Calculated properties

We ran DFT-LDA on a (110) superlattice composed of the perovskites SrTiO3 and LaScO3 (1 and 1 cation planes in turn, stress-free, space group P21, pseudocubic axes a ≤ b) (remark: the same calculation in PBEsol on the r2SCAN+rVV10 structure missed its lab check) and found that its a-axis high-frequency permittivity ε∞ is 5.38, its high-frequency dielectric constant along b is 5.50 and its high-frequency dielectric constant along c is 5.38.
When anatase TiO2 with 2 Al for Ti and 1 O vacancy in 8 formula units (lowest arrangement found, (101) film at +2% biaxial strain, space group P-1, the ideal anatase cell's axes) is calculated with PBEsol on r2SCAN+rVV10 geometries (remark: this method missed its lab check; for one orientation of the dopants), the a-axis high-frequency permittivity ε∞ is 5.62, the high-frequency dielectric constant along b is 5.50 and the high-frequency dielectric constant along c is 5.52.
We ran PBEsol on r2SCAN+rVV10 geometries on anatase-type TiO2 ((001) film clamped to the lattice of SrRuO3, space group P41212, the ideal anatase cell's axes a ≤ b) (remark: this method missed its lab check) and found that its a-axis high-frequency permittivity ε∞ is 6.53, its high-frequency dielectric constant along b is 6.53 and its high-frequency dielectric constant along c is 6.39.
When rutile TiO2 with 2 Ga for Ti and 1 O vacancy in 16 formula units (lowest arrangement found, stress-free, space group Cm, the ideal rutile cell's axes a ≤ b) is calculated with DFT-LDA (remark: the same calculation in PBEsol on the r2SCAN+rVV10 structure missed its lab check), the a-axis high-frequency permittivity ε∞ is 6.50, the high-frequency dielectric constant along b is 6.50 and the high-frequency dielectric constant along c is 7.86.
When anatase TiO2:Ca,Ta (1 Ca and 2 Ta at Ti sites, 16-formula-unit cell) (lowest arrangement found, stress-free, space group P1, the ideal anatase cell's axes a ≤ b) is calculated with DFT-LDA (remark: the same calculation in PBEsol on the r2SCAN+rVV10 structure missed its lab check), the a-axis high-frequency permittivity ε∞ is 6.43, the high-frequency dielectric constant along b is 6.39 and the high-frequency dielectric constant along c is 5.83.
We ran DFT (PBEsol) on a (110) superlattice composed of the perovskites SrTiO3 and SrHfO3 (1 and 1 cation planes in turn, stress-free, space group P21, pseudocubic axes a ≤ b) (remark: the same calculation in PBEsol on the r2SCAN+rVV10 structure missed its lab check) and found that its a-axis high-frequency permittivity ε∞ is 5.06, its high-frequency dielectric constant along b is 5.08 and its high-frequency dielectric constant along c is 4.76.
When GdAlO3 with the perovskite structure (stress-free, space group Pnma, pseudocubic axes a ≤ b ≤ c) is calculated with PBEsol on r2SCAN+rVV10 geometries (remark: this method missed its lab check), the a-axis high-frequency permittivity ε∞ is 4.23, the high-frequency dielectric constant along b is 4.36 and the high-frequency dielectric constant along c is 4.36.
When TiO2:Al (rutile, 2 Al_Ti + 1 V_O in 16 f.u.) (lowest arrangement found, (110) film clamped to the lattice of SnO2, space group P1, the ideal rutile cell's axes a ≤ b) is calculated with DFT (PBEsol) (remark: the same calculation in PBEsol on the r2SCAN+rVV10 structure missed its lab check; the rutile cell can't hold a distortion that may lower it; for one orientation of the dopants), the a-axis high-frequency permittivity ε∞ is 5.63, the high-frequency dielectric constant along b is 5.67 and the high-frequency dielectric constant along c is 6.34.
We ran DFT (PBEsol) on BaZrO3 with the perovskite structure (stress-free, space group I4/mcm, pseudocubic axes a ≤ b ≤ c) (remark: the same calculation in PBEsol on the r2SCAN+rVV10 structure missed its lab check; its symmetry isn't settled) and found that its a-axis high-frequency permittivity ε∞ is 4.93, its high-frequency dielectric constant along b is 4.93 and its high-frequency dielectric constant along c is 4.98.
When Hf-doped rutile TiO2 (1 Hf replacing Ti in 8 formula units) ((110) film clamped to the lattice of MoO2, space group Cm, the ideal rutile cell's axes a ≤ b) is calculated with DFT (PBEsol) (remark: the same calculation in PBEsol on the r2SCAN+rVV10 structure missed its lab check; for one orientation of the dopants), the a-axis high-frequency permittivity ε∞ is 6.12, the high-frequency dielectric constant along b is 6.12 and the high-frequency dielectric constant along c is 7.65.
We ran PBEsol on r2SCAN+rVV10 geometries on a rutile TiO2 supercell (8 formula units) with 1 Sb substituting for Ti and 1 N for O (lowest arrangement found, stress-free, space group Imm2, the ideal rutile cell's axes a ≤ b) (remark: this method missed its lab check) and found that its a-axis high-frequency permittivity ε∞ is 6.89, its high-frequency dielectric constant along b is 6.89 and its high-frequency dielectric constant along c is 8.51.
We ran PBEsol on r2SCAN+rVV10 geometries on BaTiO3 with the perovskite structure ((111) film at 0% biaxial strain, space group Cm, pseudocubic axes a ≤ b ≤ c) (remark: this method missed its lab check; functionals give different space groups) and found that its a-axis high-frequency permittivity ε∞ is 6.00, its high-frequency dielectric constant along b is 5.90 and its high-frequency dielectric constant along c is 5.92.
When rutile TiO2 with 1 Mg for Ti and 1 O vacancy in 8 formula units (lowest arrangement found, (001) film at +2% biaxial strain, space group Cm, the ideal rutile cell's axes a ≤ b) is calculated with DFT-LDA (remark: the same calculation in PBEsol on the r2SCAN+rVV10 structure missed its lab check), the a-axis high-frequency permittivity ε∞ is 5.90, the high-frequency dielectric constant along b is 5.90 and the high-frequency dielectric constant along c is 6.86.
When a rutile TiO2 supercell (8 formula units) with 1 P substituting for Ti and 1 N for O (lowest arrangement found, stress-free, space group P1, the ideal rutile cell's axes a ≤ b) is calculated with PBEsol on r2SCAN+rVV10 geometries (remark: this method missed its lab check), the a-axis high-frequency permittivity ε∞ is 6.25, the high-frequency dielectric constant along b is 6.72 and the high-frequency dielectric constant along c is 7.93.
When a (110) rs-MgO/rs-CaO SL (2 and 2 cation planes in turn, stress-free, space group Pmmn, pseudocubic axes a ≤ b) is calculated with DFT (PBEsol) (remark: the same calculation in PBEsol on the r2SCAN+rVV10 structure missed its lab check), the a-axis high-frequency permittivity ε∞ is 3.62, the high-frequency dielectric constant along b is 3.62 and the high-frequency dielectric constant along c is 3.69.
We ran DFT-LDA on a rutile TiO2 supercell (8 formula units) with 1 Nd substituting for Ti and 1 F for O (lowest arrangement found, stress-free, space group P1, the ideal rutile cell's axes a ≤ b) (remark: the same calculation in PBEsol on the r2SCAN+rVV10 structure missed its lab check; the rutile cell is partly reconstructed) and found that its a-axis high-frequency permittivity ε∞ is 5.61, its high-frequency dielectric constant along b is 5.56 and its high-frequency dielectric constant along c is 6.38.
When TiO2 (rutile) ((100) film strained 50% of the way to the lattice of RuO2, space group Pnn2, the ideal rutile cell's axes) is calculated with DFT-LDA (remark: the same calculation in PBEsol on the r2SCAN+rVV10 structure missed its lab check), the a-axis high-frequency permittivity ε∞ is 7.69, the high-frequency dielectric constant along b is 7.63 and the high-frequency dielectric constant along c is 8.82.
When TiO2 (anatase, 8 f.u. cell, 5 Ge in place of Ti) (one quasi-random cell, stress-free, space group P2, the ideal anatase cell's axes a ≤ b) is calculated with DFT-LDA (remark: the same calculation in PBEsol on the r2SCAN+rVV10 structure missed its lab check), the a-axis high-frequency permittivity ε∞ is 4.86, the high-frequency dielectric constant along b is 4.86 and the high-frequency dielectric constant along c is 4.95.
When B1 MgO ((001) film clamped to the lattice of NbN, space group I4/mmm, pseudocubic axes a ≤ b) is calculated with DFT-LDA (remark: the same calculation in PBEsol on the r2SCAN+rVV10 structure missed its lab check), the a-axis high-frequency permittivity ε∞ is 3.25, the high-frequency dielectric constant along b is 3.25 and the high-frequency dielectric constant along c is 3.07.
When anatase TiO2 with 2 Sc for Ti and 1 W for Ti in 8 formula units (lowest arrangement found, stress-free, space group Cm, the ideal anatase cell's axes a ≤ b) is calculated with r2SCAN+rVV10 (remark: not checked against measurements; from finite fields, so perhaps 2-3% low), the a-axis high-frequency permittivity ε∞ is 5.49, the high-frequency dielectric constant along b is 5.35 and the high-frequency dielectric constant along c is 5.09.
We ran DFT-LDA on rutile TiO2 with 2 La for Ti and 2 F for O in 8 formula units (lowest arrangement found, stress-free, space group P1, the ideal rutile cell's axes a ≤ b) (remark: the same calculation in PBEsol on the r2SCAN+rVV10 structure missed its lab check; the rutile cell is partly reconstructed) and found that its a-axis high-frequency permittivity ε∞ is 4.86, its high-frequency dielectric constant along b is 5.06 and its high-frequency dielectric constant along c is 5.58.
We ran DFT-LDA on anatase TiO2 co-doped with 2 Al on Ti and 2 Cl on O sites per 8 formula units (lowest arrangement found, stress-free, space group P-1, the ideal anatase cell's axes a ≤ b) (remark: the same calculation in PBEsol on the r2SCAN+rVV10 structure missed its lab check) and found that its a-axis high-frequency permittivity ε∞ is 5.21, its high-frequency dielectric constant along b is 5.26 and its high-frequency dielectric constant along c is 4.81.
We ran PBEsol on r2SCAN+rVV10 geometries on SrTiO3 (perovskite, 8 f.u.) with Ca-for-Ti substitution (×1) and O vacancy (×1) (lowest arrangement found, stress-free, space group P1, pseudocubic axes a ≤ b ≤ c) (remark: this method missed its lab check) and found that its a-axis high-frequency permittivity ε∞ is 5.43, its high-frequency dielectric constant along b is 5.46 and its high-frequency dielectric constant along c is 5.42.
We ran DFT-LDA on rutile TiO2 ((100) film strained 25% of the way to the lattice of RhO2, space group Pnnm, the ideal rutile cell's axes) (remark: the same calculation in PBEsol on the r2SCAN+rVV10 structure missed its lab check) and found that its a-axis high-frequency permittivity ε∞ is 7.57, its high-frequency dielectric constant along b is 7.53 and its high-frequency dielectric constant along c is 8.89.